{"formula": "monoclinic Ag2Te", "xc": "BLYP", "remark": "it relaxed far from the starting structure", "calculated band gap [eV]": 2.41, "lab value": "band gap = 0.03 eV (p-type sample, from transport analysis assuming acoustic phonon scattering (r = 0))"}
{"formula": "Ba3 P4 S16 Tb2", "sg": "Pbcn", "case": "on the r2SCAN structure", "xc": "DD-r2SCANH", "remark": "4f levels left out", "calculated band gap [eV]": 4.07}